| Compound | Space group | Theory | Result |
|---|---|---|---|
| Sr5Ga5Sn | P-6m2 | r2SCAN meta-GGA | E_form -0.57 eV per atom |
| YRuRh₂C | P4/mmm | r2SCAN meta-GGA | reflectivity at 450 nm 49 %; reflectivity at 550 nm 51 %; reflectivity at 633 nm 54 %; reflectivity at 650 nm 53 % |
| Ca2Ir2GeSi | P4mm | r2SCAN meta-GGA | mean atoms-in-molecules (AIM) basin volume for Ca 14.9 Å³; mean atoms-in-molecules (AIM) basin volume for Ir 21.7 Å³; mean atoms-in-molecules (AIM) basin volume for Ge 25.0 Å³; mean atoms-in-molecules (AIM) basin volume for Si 21.6 Å³ |
| BiMgCrO₅ | P2₁/c | r²SCAN+U shifted to the HSE06 gap | refractive index along a* (λ = 589 nm) 2.23; refractive index along the c axis at 589 nm 2.73; index of refraction for b-polarized light (589 nm) 3.02 |